Simulation summary

ruthenium, +0.8% isotropic strain within the (0001) plane | HSE06 hybrid DFT | DOS within ~0.2 eV of E_F 0.581 states/eV per atom | ⟨v_F⟩ 9.173 10⁵ m/s | strain energy 3.579 meV atom⁻¹ | average in-plane stress (tensile positive) 5.558 GPa
Hf3PdNi2 (P4/mmm) | r2SCAN meta-GGA | DOS within ~0.2 eV of E_F 0.864 states/eV per atom | Hill shear modulus 36.23 GPa | modulus of elasticity (Hill average) 101.1 GPa | elastic stiffness constant C11 197.2 GPa | elastic stiffness constant C12 136.5 GPa | elastic stiffness constant C13 143.9 GPa
FeTi2BiO6 (I4mm), on the lattice of ScTi2BiO6 | WC | DOS within ~0.2 eV of E_F 0.580 states/eV per atom | spin polarisation of the electronic states near the Fermi level -20.88 % | largest local magnetic moment (spin contribution) 3.473 Bohr magnetons
TiCoNi2 (P4/mmm) | WC | DOS within ~0.2 eV of E_F 0.754 states/eV per atom | ⟨v_F⟩ 2.100 10⁵ m/s | spin polarisation of the electronic states near the Fermi level -58.90 % | largest local magnetic moment (spin contribution) 0.573 Bohr magnetons